DFT results

* KPbGeO₃F [P6̄m2]: PBEsol formation energy per atom -1.54 eV per atom